Calculated properties

* Ta$_{2}$C (ditantalum carbide) (P$\bar{3}$m1, trigonal), point defect Cl$_{\mathrm{i}}$, another low site, Cl takes a site of C and pushes that atom out, Cl next to 6 Ta and 1 C, host C displaced off the lattice sites, 0.22 Å from the nearest ideal C site: RPBE on rescaled r²SCAN geometries (remark: not checked against measurements; the lowest interstitial has a host atom off its site, which may take a high barrier to reach) energy relative to r2SCAN's most stable site (Cl next to 6 Ta, host C displaced off the lattice sites), without zero-point energy 0.18 eV
* MoN (molybdenum mononitride) (Pnma, orthorhombic), point defect B$_{\mathrm{i}}$, another low site, B takes a site of N and pushes that atom out, B next to 6 Mo, host N displaced off the lattice sites, 0.07 Å from the nearest ideal N site: PBEsol on rescaled r²SCAN geometries (remark: not checked against measurements) relative energy above the r2SCAN lowest-energy site, where B has 1 N nearest neighbors and host N atoms are relaxed off their lattice sites, no ZPE -0.20 eV